First-principles data

short-circuited Ir(110)/HfO₂(001)/Ir(110) capacitor with a monoclinic (P21/c) film, thickness 8 cation planes, lattice fixed to that of the polar phase, twofold (a) axis along the long axis of the polar phase, fcc Ir electrodes matched to the film, abrupt single-domain
functional: PBEsol with a finer k-mesh on r²SCAN+rVV10 geometries
remark: not checked against measurements
E(capacitor) − E(same capacitor, polar film): -45 meV per formula unit